Calculated properties

HfNi$_{4}$Sn [No. 216]
functional: DFT-r2SCAN
calculated band gap: 0.00 eV

BF$_{4}$Rb [No. 216]
functional: DFT-HSE06
calculated band gap: 9.40 eV

BrMg$_{2}$P [No. 166]
functional: DFT-HSE06
calculated band gap: 1.83 eV

H$_{6}$NaRuSc [No. 216]
functional: DFT-r2SCAN
calculated band gap: 2.85 eV

AgBiF$_{4}$ [No. 166]
functional: DFT-HSE06
calculated band gap: 4.34 eV

F$_{6}$HfRb$_{2}$ [No. 164]
functional: DFT-HSE06
calculated band gap: 9.66 eV

AsIn$_{3}$Se$_{3}$ [No. 160]
functional: HSE06+D3
calculated band gap: 0.96 eV

Ra2Pb(BO3)2 [C2/m]
functional: DD-r²SCANH with spin-orbit coupling
calculated band gap: 4.81 eV

Bi$_{2}$InKO$_{6}$ [No. 146]
functional: DFT-HSE06
calculated band gap: 1.77 eV

Cl$_{6}$LaSnTl [No. 143]
functional: DFT-HSE06
calculated band gap: 3.91 eV

AsLiO$_{7}$P$_{2}$ [No. 2]
functional: DD-r²SCANH with spin-orbit coupling
calculated band gap: 7.79 eV

InLi$_{4}$NaO$_{4}$ [No. 13]
functional: DFT-HSE06
calculated band gap: 4.65 eV

RuSi$_{3}$Y [No. 107]
functional: DFT-r2SCAN
calculated band gap: 0.00 eV

As$_{3}$CsK [No. 69]
functional: DFT-HSE06
calculated band gap: 0.78 eV

AlGeSe [R-3m]
functional: G0W0 with spin-orbit coupling
calculated band gap: 1.61 eV

ordered Cs$_{0.5}$Rb$_{0.5}$PbBr$_{3}$ [No. 121]
functional: DFT-HSE06
calculated band gap: 2.45 eV

Bi$_{2}$OPbS$_{3}$ [No. 129]
functional: DFT-HSE06
calculated band gap: 0.37 eV

RbSc4Se5 [R3m]
functional: r²SCAN+rVV10
calculated band gap: 0.00 eV

BiCs$_{2}$F$_{6}$Tl [No. 225]
functional: DFT-r2SCAN
calculated band gap: 3.31 eV

demicheleite-(Cl) (BiClS)
functional: G0W0 with spin-orbit coupling
calculated band gap: 2.17 eV
lab value: band gap = 1.89 eV (SbSI type)

F$_{6}$SnTl$_{2}$ [No. 225]
functional: DFT-r2SCAN
calculated band gap: 5.02 eV

AsBaGa$_{2}$H$_{2}$ [No. 8]
functional: G0W0 with spin-orbit coupling
calculated band gap: 1.24 eV

MoO$_{7}$Si$_{2}$ [No. 5]
functional: DFT-HSE06
calculated band gap: 5.39 eV

O$_{3}$Sb$_{2}$ [No. 62]
functional: DFT-HSE06
calculated band gap: 4.35 eV
lab value: O3Sb2 (senarmontite, Fd-3m): band gap = 4.2 eV